{"compound": "cubic HfB₁₂", "space_group": "Fm3̄m, No. 225", "method": "r2SCAN", "maximum phonon frequency [cm-1]": 1112, "first moment of the normalized phonon density of states [cm-1]": 636, "Debye temperature θ_D from the average phonon frequency [K]": 1221, "largest gap in the phonon spectrum [cm-1]": 69, "zero-point vibrational energy (ZPVE) [meV atom⁻¹]": 118.4, "constant-volume specific heat capacity at 298 K [J g⁻¹ K⁻¹]": 0.532}